First-principles data

Q: What does r2SCAN+U+rVV10 fit to orders, mean field give for K2NiMnCl6 in P4/mbm (transition: Néel)?
A: The mean-field Néel temperature by the fit to orders is 406 K.

Task: estimate the r2SCAN fit to orders result for MnNbF6 in P-1 (transition: Néel).
Answer: mean-field Néel temperature by the fit to orders 66 K, Curie-Weiss temperature by the fit to orders -28 K, magnon bandwidth by the fit to orders 34 meV and magnon speed by the fit to orders 2.3 km/s

Q: What does r2SCAN fit to orders give for Pt3VO8 in P2/m (transition: Néel)?
A: The mean-field Néel temperature by the fit to orders is 63 K, the Curie-Weiss temperature by the fit to orders is -76 K, the magnon bandwidth by the fit to orders is 33 meV and the magnon speed by the fit to orders is 27.5 km/s.

Task: estimate the r2SCAN+rVV10 fit to orders result for MnOF in P41212 (transition: Néel).
Answer: mean-field Néel temperature by the fit to orders 81 K, Curie-Weiss temperature by the fit to orders 45 K, magnon bandwidth by the fit to orders 20 meV and magnon speed by the fit to orders 1.9 km/s

Task: estimate the r2SCAN fit to orders result for MnAs8Te in Cmc21 (transition: Néel).
Answer: mean-field Néel temperature by the fit to orders 1097 K, Curie-Weiss temperature by the fit to orders -2129 K, magnon bandwidth by the fit to orders 143 meV and magnon speed by the fit to orders 47.9 km/s

Q: What does r2SCAN+U fit to orders, mean field give for CsFeF4 in P4/mmm?
A: The mean-field Néel temperature by the fit to orders is 406 K.

Experimentally, VF2 (P42/mnm) has a Curie-Weiss temperature of -80 K (tetragonal).
Q: What does r2SCAN+U+rVV10 fit to orders give for VF2 in P42/mnm (transition: Néel)?
A: The mean-field Néel temperature by the fit to orders is 30 K and the Curie-Weiss temperature by the fit to orders is -21 K.

Q: What does r2SCAN fit to orders, mean field give for SrMnPF in P4/nmm (transition: Néel)?
A: The mean-field Néel temperature by the fit to orders is 1655 K.